Simulation summary

Within GGA-PBE, RbAlHf$_{2}$S$_{5}$O (space group Amm2) (remark: doubtful: the cell and its end members may not have kept one structure) is found to have an enthalpy of mixing ΔH$_{mix}$ from the P4/mmm end members RbAlHf$_{2}$O$_{6}$ and RbAlHf$_{2}$S$_{6}$ of -38.27 meV/atom. Within LDA, RbAlHf$_{2}$SO$_{5}$ (space group Pmmm) (remark: doubtful: the cell and its end members may not have kept one structure) is found to have an enthalpy of mixing ΔH$_{mix}$ from the P4/mmm end members RbAlHf$_{2}$O$_{6}$ and RbAlHf$_{2}$S$_{6}$ of 151.2 meV/atom.